DFT results

crystal & space group & functional & remark & V/N [A^3/atom] \\
\hline
AgBSi & P63/mmc & PBEsol & - & 13.7 \\
ZrW3Si4 & Pmm2 & PET-OMat-S (machine-learned potential) & doubtful: it relaxed to a cell whose proportions differ from the given one's by over 8% & 15.9 \\